Calculated properties

Q: What does r2SCAN meta-GGA give for monoclinic SrW$_{2}$Se$_{6}$ (No. 12)?
A: The formation energy is -0.7 eV/atom.

Task: estimate the vdW-DF-C09 result for monoclinic CrPd$_{2}$Zn$_{6}$ (No. 12).
Answer: net magnetic moment 0.4 μB/atom

Task: estimate the PET-MAD-S 1.6 (machine-learned potential) result for orthorhombic Sr$_{4}$SeTe$_{3}$ (No. 65).
Answer: shear modulus (Hill average) 23.48 GPa, Young's modulus (Hill average) 58.26 GPa, Poisson's ratio (Hill average) 0.241, longitudinal speed of sound in a polycrystal 3.817 km/s, transverse speed of sound in a polycrystal 2.230 km/s and elastic Debye temperature 223.6 K

Q: What does SevenNet-l3i5 (machine-learned potential) give for monoclinic SrBa$_{2}$PbTe$_{4}$ (No. 10)?
A: The volume is 40 Å³/atom.